Calculated properties

A (331)-oriented surface of Ti-Mo-Pb compound Ti$_2$MoPb (Fm$\bar{3}$m) was studied in r2SCAN, where its work function φ equals 4.1 eV. TlLuTe2 (R-3m) was studied in an optimally tuned hybrid with spin-orbit coupling, where its theoretical E$_g$ equals 1.0 eV.